formula & system & method & remark & O K-edge absorption threshold (taken at a cross-section of 0.25 Mb) [eV] & center of gravity of the O K-edge absorption from 528 to 548 eV [eV] & energy position of peak 1 of 2 in the O K-edge X-ray absorption near-edge structure [eV] & photon energy of O K-edge absorption peak 2 of 2 [eV] \\
\hline
a-InGaZnO$_{4}$ (cooling rate 3 K/ps) & O atom (of a hydroxyl; neighbours In at 2.19 Å (which has 6 O), In at 2.21 Å (6 O), In at 2.26 Å (6 O); H at 1.021 Å; 1.02 Å from the defect) at interstitial H (charge +1; as a hydroxyl; nearest metals Ga at 2.5 Å, Ga at 2.6 Å, In at 2.6 Å, In at 2.7 Å and In at 2.7 Å), broadened by 1 eV, energy scale aligned to the experimental peak of ZnO & r2SCAN with a full core hole & such values missed their lab check; a learned potential made the glass & 532.75 & 539.64 & 534.5 & 540.0 \\